Calculated properties

V_OH defect (one H inside an O vacancy) in a-In-Ga-Zn-O with In:Ga:Zn = 3:2:1, q = -1, d(H–In) = 1.79 Å, d_min(H···O) = 2.65 Å; r2SCAN meta-GGA (remark: a learned potential made the glass; this method's wavenumbers just missed their lab check); highest harmonic vibrational frequency of H: 1451 cm⁻¹; Bader charge of H: -0.42 e
the aqueous conversion of [Cr(OH)4(H2O)2]⁻ (octahedral, quartet) to [Cr(OH)4(H2O)]⁻ (square pyramidal, quartet), balanced by liquid water; PBE0-D3(BJ)/SMD//B3LYP-D4 with no outer waters (remark: not checked against measurements); standard Gibbs energy change at 25 °C: 14.6 kJ/mol
SiCl3_ads → SiCl2_ads + Cl_ads on silicon-terminated NiSi2(111); optB88-vdW//rev-vdW-DF2 (remark: the same calculation in rev-vdW-DF2 missed its lab check); activation energy (E_a) relative to the adsorbed reactant state: 0.93 eV
an isolated pair of neutral Cr and Ba atoms, lowest electronic state found, head-on collision, by centre-of-mass energy; scalar-relativistic MP2 (remark: not checked against measurements); distance of closest approach at 3000 eV: 0.4423 Å
peracetic acid oxidation of the Ge-H bond of GeF3-H in water, multistep oxidation in 1 M etchant with 3 extra explicit solvent waters; LC-ωPBE-D3(BJ)/SMD//B3LYP-D4 (remark: this method missed its lab check; ωB97M-V's barriers for Ge and SiGe are far above those from measured etch rates); Gibbs energy of activation at 25 °C taken as the largest increase from the reactants or any preceding minimum: 130.0 kJ/mol; base-10 logarithm of the per-bond Eyring rate in s⁻¹ at 25 °C and an etchant concentration of 1 mol L⁻¹: -10.0
clean Si(111)-(2×2) with adatoms, reaction BH3(g) → BH2* + H* (dissociative adsorption; BH2 goes to the Si rest atom and H to the Si adatom) at an adatom and the nearest rest atom (bare Si and bare Si), 1.54 nm² supercell; r2SCAN+rVV10; zero-point vibrational energy (ZPVE) correction to the barrier height, measured from the adsorbed state: -0.04 eV; zero-point correction to E_TS, with the separated reactants as the zero of energy: 0.02 eV; ZPE correction to the adsorption energy of the unreacted adsorbed state: 0.07 eV; ZPE contribution to the overall reaction energy, from the separated reactants to the product: 0.07 eV
polar orthorhombic (Pca21) HfO2, (011) film at 0% in-plane biaxial strain, single-domain switching via the tetragonal structure; r2SCAN+rVV10; V‡ per cation site: 33.25 Å3; calculated VBM–CBM gap (at the transition state): 5.29 eV
In-Ga-O in the amorphous phase (In:Ga at. ratio 1:2), Ga atom (neighbours O at 1.81, 1.84, 1.87 and 1.87 Å; nearest metal Ga at 3.10 Å; 3.6 Å from the defect) at an O vacancy (charge +2; the missing O was bonded to 1 In and 2 Ga; nearest metals Ga at 1.8 Å, Ga at 2.2 Å, In at 2.7 Å, Ga at 3.5 Å and Ga at 3.5 Å); HSE06 on r2SCAN geometries (remark: such values missed their lab check; a learned potential made the glass; includes a lasting rearrangement of the glass); ⁷¹Ga quadrupole coupling C_Q (eQV_zz/h): -11.5 MHz; EFG tensor asymmetry: 0.42
zinc-blende ZnSe [F-43m], B dopant on a Zn site, +1 charge state, 1 × 10²⁰ defects per cm³, excluding phonon scattering by free carriers; HSE06 (partly with r2SCAN force constants) + T-matrix and Boltzmann transport (remark: the same calculation in r2SCAN missed its lab check on dopants that give free carriers; the defect's scattering is probably a little low); phonon thermal conductivity degradation (T = 300 K): 22 %; additional thermal resistivity at 300 K: 16 m K/kW
gaseous ZrF4(OMe2)⁺, doublet, in loosely held pieces, cation of: (dimethyl ether)tetrafluorozirconium; ωB97X-D3(BJ); charge on the Zr atom from Hirshfeld population analysis (HPA): 1.10 e; Hirshfeld q_min(F): -0.26 e; most positive Hirshfeld charge on a single F atom: -0.24 e; Hirshfeld spin density on Zr: 0.00; unpaired spin population on each fluorine from Hirshfeld analysis: 0.00
the aqueous cleavage of the Si-Si bond of SiH2(OH)-SiH2BH3⁻ (a cluster model of boron-doped silicon) by OH⁻, 3 further explicit waters, etchant at 1 mol/L, associative path; ωB97M-V/SMD//B3LYP-D4 (remark: this method missed its lab check; continuum solvation is poor at so high a charge); Gibbs free energy of the reactant complex relative to the separated reactants at 25 °C: 5.5 kJ/mol; Gibbs free energy of the first transition state (Si-O bond formation and H transfer) relative to the separated reactants at 25 °C: 51.7 kJ/mol; Gibbs free energy of the first intermediate (adduct) relative to the separated reactants at 25 °C: 37.1 kJ/mol; free energy of the second transition state (Si–Si bond breaking) with respect to the isolated reactants at 25 °C: 91.5 kJ/mol; ΔG(IM2) relative to isolated reactants (bond cleaved, new group on central atom, T = 25 °C): 63.3 kJ/mol; G(TS3, H transfer) − G(isolated reactants) at 25 °C: 64.9 kJ/mol
SiClF/C54-TiSi2(131) (Si/Ti-terminated, axis convention a < b < c); optB88-vdW//rev-vdW-DF2 (remark: the same calculation in rev-vdW-DF2 missed its lab check; some starts fell apart, so it may be short-lived); ΔE_f [HF(g)/SiH4(g)/HCl(g)/H2(g) reference]: -3.56 eV
anatase O2Ti, Cu_Ti center, charge +1, spin 2, about Cs symmetry, nucleus: O with 2 Ti at 1.89 to 1.96 Å and 1 Cu at 1.95 Å, 1.95 Å from the atom with the most spin, mean of 2 alike; r2SCAN on HSE06 geometries (remark: a lower, rearranged state exists); C_Q(¹⁷O): -3.81 MHz; Voronoi atomic spin population ρ: 0.163 electrons
regular Ga-O bond near the a-Al2O3/a-InGa3Zn2O8 interface, 1.3 Å into the amorphous Al2O3 from interface 1, total charge 0, reaction: among the atoms of Ga-O + H2, a step that breaks H-H and forms O-H and Al-H; r2SCAN+rVV10 (remark: one path at one site in one model; not checked against measurements); E_IS relative to neutral site + H2(g): 0.90 eV; E_FS − E(site⁰) − E(H2, gas): 1.82 eV
N2H4 on Cp-precovered Ru(0001) (1.9 Cp/nm²), supercell area of 1.59 nm²; rev-vdW-DF2 (remark: this method missed its lab check on clean surfaces); adsorbate binding energy (negative = attractive): -1.29 eV
an isolated pair of neutral Cl and Sb atoms, lowest electronic state found, the interaction energy over the bare nuclei's repulsion; scalar-relativistic r2SCAN (remark: not checked against measurements); Coulomb screening factor for atoms 1.2 Å apart: 0.00640; Coulomb screening factor for atoms 1.3 Å apart: 0.00460; Coulomb screening factor for atoms 1.4 Å apart: 0.00318; Coulomb screening factor for atoms 1.5 Å apart: 0.00209; Coulomb screening factor for atoms 1.6 Å apart: 0.00127; Coulomb screening factor for atoms 1.8 Å apart: 0.000229
additional iridium atom in the amorphous Ta75Si25 matrix, starting positions at the largest voids, after relaxation, mean over sites; RPBE on r2SCAN geometries (remark: the same calculation in r2SCAN missed its lab check; a learned potential made the glass; single hops understate the barrier to diffusion); smallest single-jump activation barrier: 1.09 eV; E_sol(TS) of the lowest-barrier hop, ref. bulk Ir: 0.91 eV
Langmuir–Hinshelwood step WOF4* + SiH3* → WOF3* + SiH3F* on W(110); r2SCAN+rVV10//rev-vdW-DF2 (remark: this method puts whole depositions too far uphill); energy change of the surface reaction, each species adsorbed on its own: -1.16 eV
amorphous SiO2 with 4.1 Si-CH3 groups/nm², F atom (in C5H2F6O2; bonded to C; one of 6 alike) of reacted hexafluoroacetylacetone (enol) (turned into C6H5F6O2 (with CH3 from the slab, on Si)), adsorbed at a surface density of 0.69 × 10¹⁴ per cm²; PBEsol ΔSCF on r2SCAN+rVV10 geometries (remark: not checked against measurements; one small patch, and a learned potential made the glass; other products may be lower); core-level shift (CLS) of F 1s with respect to F bound to C and 1.34 Å from its heavy neighbour in the free hexafluoroacetylacetone molecule: -1.42 eV
amorphous phase of In-Ga-Zn-O with 2:1:2 cation stoichiometry, O atom (bonded to 3 In and 1 Zn; 2.96 Å from the defect) at interstitial H (charge -1; as H on metal; nearest metals In at 1.9 Å, In at 2.0 Å, Zn at 3.1 Å, Zn at 3.3 Å and Zn at 3.5 Å); r2SCAN meta-GGA (remark: not checked against measurements; a learned potential made the glass; usually not the lowest form at this charge; includes a lasting rearrangement of the glass; without the cell's charged background, about 0.2 eV higher per unit of positive charge; with the core hole its sign may differ); initial-state oxygen 1s core-electron binding energy minus its mean value in the film without defects: -0.57 eV; O 1s binding energy shift in the initial-state approximation, relative to the same atom without the defect: -0.15 eV
bimolecular gas-phase O-transfer step from Ni(PF3)3 + N2O to NiO(PF3)3 + N2; PBE0-D3(BJ)//ωB97X-D3(BJ) (ωB97X-V for some structures) (remark: the same calculation in ωB97M-V missed its lab check on transition metals' reaction enthalpies; a species has a lower, rearranged form; a species is a high-lying triplet, not what would really form); ΔH_r(T = 298 K): -14.6 kJ/mol
gaseous IrMeCl2⁻, anion of: dichloro(methyl)iridium; ωB97M-V//ωB97X-D3(BJ); multiplicity of the most stable spin state: 2
cyclohexa-1,3-diene on the Rh(211) surface, 1.78 nm² cell, chd: 1,3-cyclohexadiene; optB88-vdW//rev-vdW-DF2 (remark: not checked against measurements; lies above a mixture of thinner and denser layers in rev-vdW-DF2); average binding energy per adsorbate at 2.8 per nm², with negative meaning bound: -2.16 eV
Mo [Im-3m], random distribution of Al on the Mo sublattice, defect-to-lattice-site ratio 12.0:100; r2SCAN on PBEsol geometries; N(E_F): 0.55 states/(eV atom)